## PtVB<sub>5</sub>P<sub>6</sub>O<sub>26</sub> in P2, (001)-oriented surface
DFT-r2SCAN results
surface energy: 0.73 J/m²